Simulation summary

crystal	space group	functional	remark	onset of direct absorption at 1 per μm [eV]	theoretical onset above band gap [eV]	onset of direct absorption at 10 per μm [eV]	direct absorption at 589 nm [per μm]	efficiency of an ideal solar cell 0.5 μm thick by direct absorption [%]
Rb3K2InBr6	#12	r2SCAN+rVV10 shifted to the HSE06 gap	-	4.02	0.06	4.55	0.00	0.0
K3Dy2ErO6	#12	r2SCAN shifted to the HSE06 gap	4f levels left out	5.75	0.19	5.88	0.00	0.0
NaTi2V3O12	#167	r2SCAN shifted to the HSE06 gap	-	3.89	0.30	4.26	0.00	0.2
C8H20N22O6	#2	r2SCAN+rVV10 shifted to the HSE06 gap	-	4.44	0.42	4.47	0.00	0.0
Sr5CaBr12	#12	r2SCAN+rVV10 shifted to the HSE06 gap	-	5.67	0.15	6.40	0.00	0.0
BaWO3(SeO3)	P21/c	r2SCAN shifted to the HSE06 gap	-	5.21	0.20	5.52	0.00	0.0
PuMoF6	#12	r2SCAN+U shifted to the HSE06 gap	-	3.70	0.44	5.34	0.00	0.6
Ca2CuO2Br	#166	r2SCAN shifted to the HSE06 gap	-	4.30	0.11	4.39	0.00	0.0
RbAg2BiCl6	R3	r2SCAN+rVV10 shifted to the HSE06 gap	-	4.09	0.22	4.44	0.00	0.0
KMnBr2Cl	#123	r2SCAN+U+rVV10 shifted to the HSE06 gap	-	5.02	0.41	5.16	0.00	0.0
C15H10BrClO3	#2	r2SCAN+rVV10 shifted to the HSE06 gap	-	4.30	0.17	4.47	0.00	0.0
Ag2ScF5	#62	r2SCAN shifted to the HSE06 gap	-	4.74	0.92	6.28	0.00	0.0
RbPb2Br5	I4/mcm	r2SCAN shifted to the HSE06 gap + SOC	-	3.39	0.18	3.61	0.00	1.7
KBiZn2Cl8	#148	r2SCAN+rVV10 shifted to the HSE06 gap	-	4.66	0.17	4.93	0.00	0.0
MgZr(BO3)2	R-3	r2SCAN shifted to the HSE06 gap	-	6.18	0.10	6.56	0.00	0.0
RbCaYCl6	P-31c	r2SCAN+rVV10 shifted to the HSE06 gap	-	6.89	0.03	6.99	0.00	0.0
Cs2ZnNiF6	#166	r2SCAN+U shifted to the HSE06 gap	-	6.42	0.19	7.39	0.00	0.0
Na2Pd(SeO3)2	C2/m	r2SCAN shifted to the HSE06 gap	-	3.58	0.10	3.81	0.00	0.9
yttrium selenite	#2	r2SCAN shifted to the HSE06 gap	-	5.68	0.15	5.93	0.00	0.0
Ra3CoNb2O9	#164	r2SCAN+U shifted to the HSE06 gap	-	4.01	0.36	4.43	0.00	0.0
YBiO2S	P21/m	r2SCAN shifted to the HSE06 gap + SOC	-	3.09	0.37	3.39	0.00	3.0
C15H20BrNO3	#4	r2SCAN+rVV10 shifted to the HSE06 gap	-	4.64	0.03	4.77	0.00	0.0
RaMgPH	#156	r2SCAN shifted to the HSE06 gap	-	3.01	0.34	3.16	0.00	3.9
NaIn2UI6	R3	r2SCAN+U shifted to the HSE06 gap	-	2.96	0.11	3.24	0.00	4.3
terbium calcium oxyborate	#8	r2SCAN shifted to the HSE06 gap	4f levels left out	6.92	0.71	7.56	0.00	0.0
Ba3In2MoO9	#71	r2SCAN shifted to the HSE06 gap	-	3.45	0.50	3.84	0.00	2.1
CsLiCeBr5	#15	r2SCAN+U shifted to the HSE06 gap	-	6.13	1.33	7.08	0.00	0.0
C9H8OS	#19	r2SCAN+rVV10 shifted to the HSE06 gap	-	4.14	0.03	4.20	0.00	0.0
NaYCo2F8	#65	r2SCAN+U shifted to the HSE06 gap	-	6.28	1.24	7.35	0.00	0.0
CsPbScF6	#149	r2SCAN shifted to the HSE06 gap	-	6.43	0.28	6.43	0.00	0.0
Ca2PbCdCl8	#10	r2SCAN+rVV10 shifted to the HSE06 gap	-	5.23	0.26	5.38	0.00	0.0
EuBrCl	#62	r2SCAN+rVV10 shifted to the HSE06 gap	-	3.39	0.13	4.44	0.00	1.7